First-principles data

GeLa2Ni (Pnma) by r2SCAN meta-GGA => spectral reflectance R(λ) at 450 nm 48 %, spectral reflectance R(λ) at 550 nm 49 %, spectral reflectance R(λ) at 633 nm 52 %, spectral reflectance R(λ) at 650 nm 52 %
CoCr2V8 (C2/m) by r2SCAN meta-GGA => electric field gradient V_zz at Cr 1.61 ×10²¹ V/m², asymmetry parameter of the electric field gradient at Cr 0.05, abs(C_Q) for Cr 5.85 MHz, highest-frequency Cr NQR line 2.92 MHz, electric field gradient V_zz at Co 1.89 ×10²¹ V/m², asymmetry parameter of the electric field gradient at Co 0.55
Cu3LaO12Pd4 (Im-3) by r2SCAN meta-GGA => second-order elastic constant C11 294 GPa, second-order elastic constant C12 166 GPa, second-order elastic constant C44 58.3 GPa
Al3In8Sr3 (Immm) by r2SCAN meta-GGA => reflection dip wavelength λ_dip 690 nm, reflectance at the local minimum of the reflection spectrum 66 %
BaRhF6 (Fm-3m) by r2SCAN meta-GGA => hydrostatic pressure coefficient of the energy gap -8.3 meV/GPa, theoretical dE_g/d ln V 0.36 eV, theoretical a_V (lowest direct gap) 0.36 eV, slope of ln(magnetic moment) vs. ln(volume) 0.05, B 43.1 GPa
HfRhSr (P4/nmm) by r2SCAN meta-GGA => theoretical E_g 0.00 eV
PrSc3(BO3)4 (C2/c) by r2SCAN shifted to the HSE06 gap (remark: 4f levels left out) => absorption threshold for vertical transitions at α = 1 μm⁻¹ 6.63 eV, theoretical absorption onset relative to the band gap 0.17 eV, absorption threshold for vertical transitions at α = 10 μm⁻¹ 6.94 eV, absorption coefficient at 589 nm from direct transitions 0.00 per μm, maximum theoretical PV efficiency for a 0.5-micrometer-thick absorber (direct absorption only) 0.0 %
Mg2Ag2Al (C2/c) by r2SCAN meta-GGA => second-order elastic constant C46 -0.6 GPa
MgO12P3TiW (Cc) by r2SCAN+U => ratio of bulk modulus to shear modulus 3.05, speed of longitudinal sound waves 6.88 km/s, shear wave velocity 3.28 km/s, Debye sound velocity v_D 3.69 km/s, Debye temperature (Θ_D) 473 K, κ_min 1.4 W/m-K
Ag2BaSr2 (P4/mbm) by r2SCAN meta-GGA (remark: metallic, and in good metals electrons carry most of the heat) => ratio of bulk modulus to shear modulus 2.04, speed of longitudinal sound waves 2.78 km/s, shear wave velocity 1.51 km/s, Debye sound velocity v_D 1.69 km/s, Debye temperature (Θ_D) 152 K, κ_min 0.30 W/m-K
Al6TiV (P4/mmm) by r2SCAN meta-GGA => V/N 15.2 A^3/atom
BrCl5Cs6 (C2/m) by HSE06 hybrid DFT => theoretical min. direct gap 5.93 eV, theoretical band-gap energy (incl. SOC) 5.81 eV, theoretical smallest direct gap including spin–orbit coupling (SOC) 5.81 eV